Calculated properties

Formula & Case & Theory & Remark & log10 of the Cu(111)/SiO₂ uptake rate ratio at 250 °C \\
\hline
pristine Cu(111) compared to a-SiO₂ with a surface OH density of 4.1 per nm² & initial uptake of MoCl5 after the inhibitor (dimethylamino)trimethylsilane (100 Pa; a layer with a one-molecule gap in each cell wherever it stays), 10 Pa precursor partial pressure & transition-state theory on r²SCAN+rVV10 (no better than guessing on published processes) & this method missed its lab check on sticking probabilities; first steps on ideal surfaces, not a film's selectivity; one patch of a glass that a learned potential made; the slab has a lower form; this approach missed its lab check on selectivity & 6.2 \\